Within ωB97M-V//ωB97X-D3(BJ), the gas-phase dissociation AuMe3(PMe3)⁺ → AuMe3⁺ + PMe3 (remark: not checked against measurements) is found to have a dissociation energy at 0 K of 2.50 eV.